Simulation summary

Calculations on the aqueous equilibrium C4H16N3³⁺ ⇌ C4H15N3²⁺ + H⁺ (ligand, in any protonation state: diethylenetriamine) with ωB97M-V/SMD//B3LYP-D4 with 12 explicit outer waters plus a DLPNO-CCSD(T) correction found without them (remark: the method's mean absolute error on like measurements is 1.0 log units) yield a pKa value at 25 °C of 6.4. Calculations on the reaction [ZrF(OH)(H₂O)₆]²⁺ ⇌ [ZrF(OH)₂(H₂O)₄]⁺ + H₂O + H⁺ in aqueous solution with PBE0-D3(BJ)/SMD//B3LYP-D4 with 12 explicit outer waters (remark: the same calculation in ωB97M-V/SMD missed its lab check; the method's mean absolute error on like measurements is 2.2 log units) yield a pKa value at 25 °C of 1.3. Calculations on the aqueous hydrolysis step [Ge(OH)₅]⁻ + H₂O → [Ge(OH)₆]²⁻ + H⁺ with ωB97M-V/SMD//B3LYP-D4 with 12 explicit outer waters plus a DLPNO-CCSD(T) correction found without them (remark: the same calculation in ωB97M-V/SMD missed its lab check; the method's mean absolute error on like measurements is 1.9 log units) yield a pKa value at 25 °C of 14.7. With ωB97M-V/SMD//B3LYP-D4 with no outer waters and a literature proton hydration energy, we obtain for [In(H₃SiO₄)(H₂O)₅]²⁺(aq) ⇌ [In(H₃SiO₄)(OH)(H₂O)₄]⁺(aq) + H⁺(aq) (ligand, in any protonation state: silicate) (remark: this method missed its lab check; the method's mean absolute error on like measurements is 4.1 log units) a pKa value at 25 °C of 0.2 and a standard reaction Gibbs energy at 25 °C of 1.3 kJ mol⁻¹. Calculations on the aqueous equilibrium [Ce(C3H2O4)(H2O)8]⁺ ⇌ [Ce(C3H2O4)(OH)(H2O)6] + H2O + H⁺ (ligand, in any protonation state: malonate) with ωB97M-V/SMD//B3LYP-D4 with no outer waters and a literature proton hydration energy (remark: this method missed its lab check; the method's mean absolute error on like measurements is 4.1 log units) yield a pKa value at 25 °C of 9.8 and a standard reaction Gibbs energy at 25 °C of 55.9 kJ mol⁻¹. Calculations on the aqueous equilibrium [Hf(HO2)(OH)3(H2O)2] ⇌ [Hf(O2)(OH)3(H2O)2]⁻ + H⁺ (ligand, in any protonation state: peroxide) with DLPNO-CCSD(T)/CBS//B3LYP-D4 plus ωB97M-V/SMD solvation with no outer waters and a literature proton hydration energy (remark: the same calculation in ωB97M-V/SMD missed its lab check; the method's mean absolute error on like measurements is 4.4 log units) yield a pKa value at 25 °C of 5.8. With r2SCAN-D4/SMD//B3LYP-D4 with no outer waters and a literature proton hydration energy, we obtain for the protolytic equilibrium [Ni(C₆H₆O₇)(H₂O)₃] ⇌ [Ni(C₆H₅O₇)(H₂O)₃]⁻ + H⁺ in aqueous medium (ligand, in any protonation state: citrate) (remark: the same calculation in ωB97M-V/SMD missed its lab check; the method's mean absolute error on like measurements is 4.0 log units) a pKa value at 25 °C of 3.1. With PBE0-D3(BJ)/SMD//B3LYP-D4 with 12 explicit outer waters, we obtain for the aqueous equilibrium [Ir(OH)5(H2O)]²⁻ ⇌ [Ir(OH)6]³⁻ + H⁺ (remark: the same calculation in ωB97M-V/SMD missed its lab check; the method's mean absolute error on like measurements is 2.2 log units) a pKa value at 25 °C of 13.6.